Calculated properties

wurtzite GaN with substitutional Ca on 18.8% of cations, charge-compensated by N vacancies on 6.25% of the N sublattice, stress-free, Ga₃₉Ca₉N₄₅ SQS supercell, one configuration by r2SCAN+rVV10 (remark: not checked against measurements) => electromechanical coupling kt² 4.6 %